Task: estimate the PBEsol on HSE06 geometries result for a N_i-B_Ga pair in wurtzite GaN [P63mc, hexagonal] (charge 0, spin 1/2, about Cs symmetry, nucleus: Ga with 5 N at 1.98 to 2.17 Å, 2.17 Å from the atom with the most spin).
Answer: quadrupole coupling eQVzz/h of ⁶⁹Ga 7.02 MHz and net spin on the atom (in its Voronoi cell) 0.000 electrons